Simulation summary

Task: estimate the PET-OMAD-S (machine-learned potential) result for a neutral Ga-on-Se antisite (site 1 of 2) in Y6GaAs2Se3 [C2/m] (36-atom cell, from the pure elements).
Answer: formation energy 3.1 eV

Task: estimate the HSE06 result for a neutral selenium antisite on the gallium site (SeGa) in GaLaSe2 [C2, No. 5] (32-atom supercell, elemental reference states) (remark: doubtful: it includes the strain energy of another functional's geometry).
Answer: formation energy 1.8 eV